Simulation summary

We ran rev-vdW-DF2 on IrCu [I4_1/amd] and found that its density of states within about 0.2 eV of the Fermi level is 0.977 states/eV per atom and its mean Fermi velocity is 2.883 10⁵ m/s. When MoCu [Amm2] is calculated with LAK, the density of states within about 0.2 eV of the Fermi level is 0.548 states/eV per atom. When MgTi2B6 [P6/mmm] (in the MgSc2B6 lattice) is calculated with r²SCAN+SOC, the density of states within about 0.2 eV of the Fermi level is 0.245 states/eV per atom. We ran r2SCAN meta-GGA on LaSc2InN4 [P4/mmm] and found that its density of states within about 0.2 eV of the Fermi level is 0.105 states/eV per atom. When Ti2IrSi5 [C222] (in the Ti2IrAl5 lattice) is calculated with DFT (PBEsol), the density of states within about 0.2 eV of the Fermi level is 0.553 states/eV per atom. When Co3Si [Pm-3m] ((111) plane strained biaxially by +0.75%) is calculated with r2SCAN meta-GGA, the density of states within about 0.2 eV of the Fermi level is 0.771 states/eV per atom, the mean Fermi velocity is 3.460 10⁵ m/s, the spin polarisation near the Fermi level is -44.72 %, the largest spin moment on one atom is 1.602 μB, the energy relative to the unstrained cell is 1.487 meV/atom and the mean in-plane stress, positive in tension is 3.033 GPa. We ran HSE06 hybrid DFT on ZrPd2Zn3 [P4mm] and found that its density of states within about 0.2 eV of the Fermi level is 0.456 states/eV per atom. We ran TPSS on RhNiSi4 [R-3m] and found that its density of states within about 0.2 eV of the Fermi level is 0.194 states/eV per atom. We ran PBEsol+SOC on Nb2In [I4/mmm] and found that its density of states within about 0.2 eV of the Fermi level is 0.903 states/eV per atom and its mean Fermi velocity is 3.220 10⁵ m/s. When TaNb [Cmme] is calculated with AM05, the density of states within about 0.2 eV of the Fermi level is 1.424 states/eV per atom and the mean Fermi velocity is 4.464 10⁵ m/s. When Lu2PtO2 [I4/mmm] is calculated with DFT (PBEsol) (remark: doubtful), the density of states within about 0.2 eV of the Fermi level is 0.026 states/eV per atom. When Si4GeSn3 [R3] is calculated with LAK, the density of states within about 0.2 eV of the Fermi level is 0.221 states/eV per atom. We ran DFT (PBEsol) on LaYSn2 [P4/mmm] and found that its density of states within about 0.2 eV of the Fermi level is 0.913 states/eV per atom, its elastic constant C11 is 71.89 GPa, its elastic constant C12 is 75.14 GPa, its elastic constant C13 is 38.78 GPa, its elastic constant C33 is 107.7 GPa and its elastic constant C44 is 16.55 GPa. We ran r2SCAN meta-GGA on ZrTiAg2Cu2In2 [P-4m2] and found that its density of states within about 0.2 eV of the Fermi level is 0.442 states/eV per atom. When HfGaAl [Pmma] is calculated with r2SCAN meta-GGA, the density of states within about 0.2 eV of the Fermi level is 0.394 states/eV per atom. We ran r2SCAN meta-GGA on BaMg2CdGa [I4mm] and found that its density of states within about 0.2 eV of the Fermi level is 0.566 states/eV per atom, its Drude plasma energy (mean over directions) is 4.207 eV, its Drude plasma energy (in the basal plane) is 3.745 eV, its Drude plasma energy (along c) is 5.005 eV, its resistivity times mean free path, ρλ (mean over directions) is 18.09 10⁻¹⁶ Ω m² and its resistivity times mean free path, ρλ (in the basal plane) is 19.54 10⁻¹⁶ Ω m². When Sr2PdAl2Ga [P-6m2] is calculated with DFT (PBEsol), the density of states within about 0.2 eV of the Fermi level is 0.691 states/eV per atom. When TiNbMn2 [P4/mmm] is calculated with DFT-LDA, the density of states within about 0.2 eV of the Fermi level is 0.856 states/eV per atom, the mean Fermi velocity is 3.379 10⁵ m/s and the largest spin moment on one atom is 0.001 μB. We ran HSE06 hybrid DFT on kotulskite (PdTe) [P6_3/mmc] (-1.2% strain applied along the [1-100] axis) and found that its density of states within about 0.2 eV of the Fermi level is 0.388 states/eV per atom, its mean Fermi velocity is 6.806 10⁵ m/s, its energy relative to the unstrained cell is 0.224 meV/atom and its uniaxial stress, positive in tension is -0.423 GPa. When MgRhCuGa [F-43m] is calculated with r2SCAN meta-GGA, the density of states within about 0.2 eV of the Fermi level is 0.421 states/eV per atom, the mean Fermi velocity is 7.599 10⁵ m/s, the Drude plasma energy (mean over directions) is 7.212 eV and the resistivity times mean free path, ρλ (mean over directions) is 8.068 10⁻¹⁶ Ω m². When La2RhTe [R-3m] is calculated with DFT-LDA, the density of states within about 0.2 eV of the Fermi level is 0.624 states/eV per atom and the mean Fermi velocity is 4.325 10⁵ m/s. We ran HSE06 hybrid DFT on PdAlTe4 [C2/m] ((001) plane strained biaxially by -0.8%) and found that its density of states within about 0.2 eV of the Fermi level is 0.333 states/eV per atom. When La2PtSi3 [Imm2] is calculated with TM, the density of states within about 0.2 eV of the Fermi level is 0.449 states/eV per atom. We ran DFT (PBEsol) on L10 AuCu [P4/mmm] (-0.8% strain applied along the [001] axis) and found that its density of states within about 0.2 eV of the Fermi level is 0.289 states/eV per atom.